Computed values

PBEsol run on BaLaTe2 in P63/mmc finished: D(E) averaged from about 0.4 eV below to about 0.4 eV above E_F = 0.505 states/eV per atom